Calculated properties

Calculations on BN (P63mc) (wurtzite structure, in shear on (0001) along [2-1-10], other stresses relaxed) with r²SCAN yield an interatomic distance of the most elongated B-N neighbor pair at 0% applied shear strain of 1.577 angstrom, an interatomic distance of the most elongated B-N neighbor pair at 1.4% applied shear strain of 1.577 angstrom, an interatomic distance of the most elongated B-N neighbor pair at 3.5% applied shear strain of 1.578 angstrom, an interatomic distance of the most elongated B-N neighbor pair at 7% applied shear strain of 1.582 angstrom, an interatomic distance of the most elongated B-N neighbor pair at 10.5% applied shear strain of 1.589 angstrom and an interatomic distance of the most elongated B-N neighbor pair at 14% applied shear strain of 1.598 angstrom.